Calculated properties

r2SCAN ΔSCF gives an Al atom (bonded to 1 F at 1.95 Å and 8 Ti at 2.72 to 3.19 Å; bonded to the added F; in the electrode's outer plane) at F on O's site (1.8 Å into the amorphous HfO2 from the electrode's outer plane) in a stack of a-HfO2 between two Ti3AlC(001) contacts (remark: atoms' shifts narrowly missed their lab check; one small model of the interface; the stack's own moments are left out) a Fermi-level-referenced Al 2p binding energy (calibrated with one measured line) of 72.96 eV.
rev-vdW-DF2//r2SCAN+rVV10 gives the reaction SiH4 → SiH3* + H* (dissociative adsorption) on bare Ti(0001) (1.19 nm² cell) (remark: not checked against measurements; its electronic state is in doubt; other bonds change too; r2SCAN+rVV10's magnetism here may be an artefact) a reaction energy from separated reactants to product of -4.42 eV.
binary-encounter-Bethe (BEB) theory on G0W0 levels//ωB97X-D3(BJ) predicts that gaseous ZnEt2(OMe2) (name: (dimethyl ether)diethylzinc) (remark: not checked against measurements) has an E(σ_max) for electron-impact ionization of 78 eV.
DD-r2SCAN gives the complex formed by an O vacancy and H in an interstitial position in ordered Hf0.5Zr0.5O2 (Pc) (O site, 2 Hf + 1 Zr neighbours at a mean 2.11 Å, net moment 1 μB at charge +2 and 0 μB at charge +1, metastable form at charge +1) (remark: one charge is never the lowest (negative U); the pair isn't bound at some charges) a mass-weighted lattice relaxation ΔQ between the +2 and +1 charge states of 2.89 amu^½ Å and a maximum ionic displacement between the +2 and +1 charge states of 0.13 Å.
PBEsol + Landauer transport gives fluorine at a Σ7 (321)[-111] symmetrical tilt grain boundary in face-centered cubic copper (occupying Cu lattice sites, 4.18 solutes per nm²) (remark: the same calculation in r2SCAN missed its lab check on pure metals' clean boundaries; may not be converged) a ΔγGB (specific resistance change from the clean GB) of 0.442 fΩ m², a Sharvin-corrected specific resistance of 0.597 fΩ m², a mean electron reflection probability of 40.6 % and a Landauer G/A of 0.6800 ×10¹⁵ S/m².
r2SCAN+rVV10 gives wurtzite AlN with 4.17% Zn and 4.17% Sn on the cation sublattice (zero stress, one Al44Zn2Sn2N48 SQS supercell, coherent switching path through the planar layered-hexagonal structure) a mean anion displacement relative to the cations of 1.191 Å and a Z* of an anion averaged over its travel of -2.97 e.
LAK ΔSCF on r2SCAN geometries predicts that an O atom (neighbours Ga at 1.91 Å (which has 4 O), In at 2.15 Å (4 O), In at 2.23 Å (6 O), In at 2.30 Å (5 O); 2.61 Å from the defect) at an O vacancy with one H 2.6 Å away (charge -1; as H on metal; the missing O was bonded to 3 In and 1 Ga; the metals nearest to the vacant site are In at 1.7 Å, Ga at 2.2 Å, In at 2.2 Å, Ga at 2.5 Å and Ga at 3.5 Å) in In-Ga-O in the amorphous phase (In:Ga at. ratio 2:1) (remark: not checked against measurements; a learned potential made the glass; metals trap two of the electrons, and in HSE06 such forms are almost never as stable as charge +1; without the cell's charged background, about 0.2 eV higher per unit of positive charge) has an O 1s core-level binding energy shift relative to the O average in the defect-free film of 0.18 eV.
PBEsol on HSE06 geometries gives Au on Si's site in 4H-SiC (P63mc) (4H polytype, charge -1, spin 1, on the hexagonal site of Si, about Cs symmetry, nucleus: Si with 4 C at 1.81 to 1.90 Å, 3.06 Å from the atom with the most spin, mean of 3 alike) (remark: the ground state is unsure) a net spin within the atom's Voronoi cell of 0.010 electrons.
transition-state theory on ωB97M-V//r2SCAN+rVV10 predicts that the reaction O-Ni(acac)* + N2H4 → O-Ni(NHNH2)* + Hacac (co-reactant's ligand exchange; following O-H* + Ni(acac)2 → O-Ni(acac)* + Hacac; the grafted Ni is bonded to one O and one OH of the surface) on α-cristobalite SiO2(101) with 4.9 single silanols per nm² (1.63 nm² cell) (remark: r2SCAN+rVV10 missed its lab check on barriers; a spin crossing wasn't calculated; the products lie above the transition state) has a log10 of the reaction rate per free site in s⁻¹ from the gas at 1 Torr and 100 °C of -3.9, a log10 of the reaction rate per free site in s⁻¹ from the gas at 1 Torr and 200 °C of -3.0, a log10 of the reaction rate per free site in s⁻¹ from the gas at 1 Torr and 300 °C of -2.3, a log10 of the reaction rate per free site in s⁻¹ from the gas at 1 Torr and 400 °C of -1.9, a log k (base 10, s⁻¹) referenced to the adsorbed state, T = 100 °C of -2.8 and a log k (base 10, s⁻¹) referenced to the adsorbed state, T = 200 °C of 0.6.
rev-vdW-DF2 on r2SCAN+rVV10 geometries predicts that the reaction P-O + HBr → P-Br + H-O of one molecule with one P-O bond in amorphous phosphosilicate with a 1:8 phosphorus-to-silicon atom ratio (represented by Si32P4O74) (3-bond average, typical sites) (remark: the same calculation in r2SCAN+rVV10 missed its lab check on reaction energies; the glass is a bond-switching model) has an energy of reaction from the separated gas molecule and glass, negative when energetically favored of 0.90 eV.
rev-vdW-DF2 predicts that the reaction CH3OH* → CH3O* + H* on Rh(211) precovered with 1.7 (EtCp) per nm² (1.78 nm² cell) (remark: not checked against measurements) has a ΔrE for separately adsorbed species of -0.51 eV.
HSE06 ΔSCF on r2SCAN+rVV10 geometries gives an F atom (in F2N; bonded to N; one of 2 alike) of reacted NF3 (split into F2N (on Ge) and F (on Ge)) on H-terminated Ge(100)-(2×1) (one H per dimer atom) (adsorption density 0.78 nm⁻²) (remark: other products may be lower; less sure, as electrons probably drifted into a level that the hole pulls down) a binding energy Eb of the fluorine 1s level with respect to the vacuum level of the surface without adsorbates (calibrated to one measured line) of 690.31 eV.
PBEsol + non-self-consistent spin-orbit coupling on rescaled r2SCAN geometries predicts that a free-standing 1.3 nm thick (0001) film of TaN (P-6m2) (9 atomic layers, both faces Ta-terminated, with 6.7 O atoms/nm² adsorbed in an ordered layer on the top face) (remark: a slightly lower magnetic state may exist) has a N(EF) per atom of the conductor of 0.289 states/(eV atom).
HSE06 ΔSCF on r2SCAN+rVV10 geometries gives a surface O atom (bonded to Ga and In, and to Ta of the adsorbate; 0.4 Å below the adsorbate-free surface's top heavy atom) beside the adsorbed product of the step O-H* + Ta(NtBu)(NEt2)3 → O-Ta(NtBu)(NEt2)2* + HNEt2 on non-crystalline InGaZnO4 carrying 6.9 OH per nm² of surface (adsorption density 0.86 nm⁻²) (remark: its lab check passed, but had no case like this; one small patch, and a learned potential made the glass; the surface is metastable, as it has a lower form; the product may have lower forms) a binding energy Eb of the oxygen 1s level with respect to the vacuum level of the surface without adsorbates (calibrated to one measured line) of 534.91 eV and an O 1s binding energy shift relative to the substrate peak of 0.38 eV.
LC-ωPBE-D3(BJ)/SMD//B3LYP-D4 predicts that Ge–Si bond cleavage in Ge(SiH3)(OH)2-SiH3 (a cluster model of SiGe) by HF in aqueous solution (adduct-free direct alternative to the lowest reaction path identified, at 1 M etchant with 2 more explicit waters) (remark: this method missed its lab check; ωB97M-V's barriers for Ge and SiGe are far above those from measured etch rates) has a free energy of activation ΔG_act (25 °C, max. rise from reactants or any prior minimum) of 175.1 kJ mol⁻¹.
r2SCAN-D4/SMD//B3LYP-D4 predicts that the aqueous cleavage of the Si-N bond of Si(NH2)3-NH2 (a cluster model of silicon nitride) by H3PO4 (2 further explicit waters, etchant at 1 mol/L, an alternative to the lowest path found, associative path) (remark: this method missed its lab check; ωB97M-V's Si-N barriers are far below those from measured etch rates) has a free energy of activation ΔG_act (25 °C, max. rise from reactants or any prior minimum) of 54.2 kJ mol⁻¹.